Computed values

1. InSb (F-43m) with C on 1.56% of the Sb sites (2.3×10²⁰ cm⁻³), periodic array of neutral dopants, at the undoped r2SCAN+rVV10 lattice, no spin-orbit coupling: TASK on r²SCAN geometries (remark: not checked against measurements) hole Fermi energy (Ev − EF) with the acceptors replaced by host atoms and their holes compensated by jellium 0.134 eV